First-principles data

## ordered MnP0.25Sb0.25As0.5 [Cm]
MACE-MPA-0 (machine-learned potential) results
volume: 15.0 Å^3/atom

## intermetallic LaY5Al4 [P4/mmm], (101) slab, 10.5-Å-thick slab
r²SCAN+rVV10 results
E_surf: 1.40 J/m²

## HgTlF6 [P-1]
SOGGA results
remark: doubtful: the average over energy may be far from the value at the Fermi level itself, and can even change the other way
density of states N(E) averaged over approximately E_F ± 0.2 eV: 0.618 states/eV per atom

## intermetallic Nb2W3Mo2 [R-3m], neutral point defect V_{W} (next to 6 Mo and 2 W), 28-atom supercell
r²SCAN results
mean outward relaxation of the nearest neighbours around the defect: 0.016 Å
maximum change in position of a host atom: 0.041 Å